We ran HSE06 on S replacing O in α-tin monoxide [P4/nmm] and found that its S–Sn nearest-neighbour bond length for charge 0 is 2.49 Å and its off-center distance of the S dopant, charge state 0 is 0.41 Å.